Calculated properties

Formula  Symmetry  Case  Theory  Remark  Result
vapor-phase conversion of HfI4 and Al(CH3)2Cl into HfClI3 and Al(CH3)2I by exchange of ligands  -  -  r2SCAN-D4//ωB97X-D3(BJ)  not checked against measurements  enthalpy of reaction at 298 K -3.6 kJ mol⁻¹
gaseous YCl2(C2H4)  -  name: dichloro(ethylene)yttrium  ωB97M-V//ωB97X-D3(BJ)  not checked against measurements  EA (adiabatic) 1.82 eV
Ga-doped 3C-SiC (F-43m) with 3.12% of the Si sites substituted (1.5×10²¹ cm⁻³)  -  neutral dopants on a regular lattice, r2SCAN cell of the dopant-free crystal, SOC off  LAK on r2SCAN geometries  the same calculation in HSE06 missed its lab check  optical effective mass of the valence-band holes 0.748 m0; unscreened Drude plasma energy 1.67 eV
α-quartz silica  P3221, #154  complex formed by a C dopant on a Si site and an interstitial Na atom, q = 0, point group C1  RPBE at r2SCAN's lattice  -  shortest C–O bond length at the defect 1.333 Å